Calculations on the (001) surface plane of Bi$_3$RhO$_7$ (space group C222$_1$) (top layer Bi$_2$O$_3$, then 2 O) with r²SCAN yield an electron work function of 4.65 eV. With r²SCAN, we obtain for the (10$\bar{1}$0) surface plane of strontium hexagallate (space group P6$_3$/mmc) (top layer Sr (out of SrGa$_6$O$_2$), then O, half a plane of O, Ga$_6$O$_2$ (out of SrGa$_6$O$_2$) and 2 O) an energy of filled surface states above the top of the valence band of 1.83 eV, an unoccupied surface-state position below the conduction band edge of 0.32 eV and an average surface stress (f$_{xx}$ + f$_{yy}$)/2 (positive in tension) of 0.8 N/m. With HSE, we obtain for Ga-site Mg neighboring Ga-site Zn in gallium arsenide (remark: Mg_Ga–Zn_Ga(-1) may not be converged) a binding energy of the complex for (Mg$_\text{Ga}$-Zn$_\text{Ga}$)′ from Mg$_\text{Ga}$′ + Zn$_\text{Ga}$′ + h⁺ (isolated defects minus complex) of -0.02 eV. With r²SCAN, we obtain for a neutral missing N atom in Ca$_3$Ga$_2$N$_4$ (space group C2/c) (8f (0.16, 0.08, 0.57), under nitrogen-rich growth conditions) a ΔE$_f$ of 3.27 eV.